crystal & symmetry & method & computed electronic band gap [eV] \\
\hline
AlHgF$_5$ & Immm, orthorhombic & hybrid DFT (HSE06) & 4.91 \\